First-principles data

At the rev-vdW-DF2 level, Mg₃Rh₄V (10-10) in R-3m (film thickness 6.2 Å) (remark: doubtful: it includes the strain energy of another functional's geometry) shows a surface energy per unit area of 2.0 J m⁻².
At the r²SCAN level, K₂LaN₄Re (1 0 0) in I-4 (film thickness 9.1 Å) shows a surface energy per unit area of 0.5 J m⁻².
At the PET-OMat-S (machine-learned potential) level, the (010) surface of AgBi2S3Cl in P21/m (7.9 Å film) shows a surface energy per unit area of 0.2 J m⁻².
According to rMS-RPBEl, Al₅AsNP₃ (1 0 0) in Imm2 (film thickness 7.5 Å) has a surface energy per unit area of 0.8 J m⁻².
At the HSE12 level, the (100) surface of ScRhAu2 in I4/mmm (7.8 Å film) (remark: doubtful: it includes the strain energy of another functional's geometry) shows a surface energy per unit area of 1.7 J m⁻².
According to PET-MAD-S 1.6 (machine-learned potential), InNb₄Se₄Te₄ (0 0 1) in F-43m (film thickness 5.5 Å) has a surface energy per unit area of 0.2 J m⁻².
At the GGA-PBEsol level, scheelite lutetium niobate (0 0 1) in I4₁/a (film thickness 10.7 Å) shows a surface energy per unit area of 1.0 J m⁻².
At the vdW-DF3-opt1 level, In₂Se₆Ta₃ (10-11) in R32 (film thickness 5.0 Å) (remark: doubtful: it includes the strain energy of another functional's geometry) shows a surface energy per unit area of 0.9 J m⁻².